Computed values

Sr4Sb2N [I4/mmm], (100) surface, 7.5 Å film by HISS -> work function 3.2 eV
hexagonal Ag<sub>2</sub>V<sub>3</sub>S<sub>6</sub>Te (10-10) [#189], slab thickness = 14.1 Å by HSE06 hybrid DFT -> work function 4.8 eV
orthorhombic Ca<sub>3</sub>Mg<sub>2</sub>In<sub>3</sub> (010) [#71], slab thickness = 4.9 Å by HSE06 hybrid DFT -> work function 2.6 eV
trigonal Hf<sub>2</sub>S (11-20) [#164], slab thickness = 6.8 Å by r²SCAN+SOC -> work function 3.4 eV
monoclinic OsBiSe (010) [#14], slab thickness = 9.6 Å by TPSS -> work function 4.4 eV
tetragonal YSc<sub>4</sub> (110) [#139], slab thickness = 7.0 Å by DFT (PBEsol) -> work function 3.0 eV
tetragonal ScZrTiAl (100) [#129], slab thickness = 6.2 Å by r²SCAN+SOC -> work function 3.6 eV
IrCo5 [Cm], (010) surface, 7.6 Å film by vdW-DF-cx -> work function 4.2 eV
orthorhombic MgRuGa (100) [#38], slab thickness = 14.7 Å by r²SCAN+SOC -> work function 4.2 eV
NiCu2Al2, (010) film, about 7 Å thick ({001} on the underlying tetragonal axes) by r2SCAN meta-GGA -> work function 4.5 eV
tetragonal BaZn<sub>2</sub>InSn (100) [#129], slab thickness = 4.6 Å by r²SCAN+SOC -> work function 3.5 eV
La2Al2Ge [Cmcm], (100) surface, 4.1 Å film by HSE06 hybrid DFT (remark: doubtful: the cells may differ in a second way, such as a distortion that only some of them made, so their differences needn't come from the stated change) -> work function 3.1 eV